Computed values

Calculations on NiAuAgIn [I-4m2, no. 119] with DFT (r2SCAN) yield a density of 12.17 g/cm³, a mean distance to the nearest neighbour of 2.835 Å, a lattice constant a of 4.062 Å, a lattice constant c of 7.909 Å and a mean distance from the Ni site to its 12 nearest neighbours of 2.847 Å.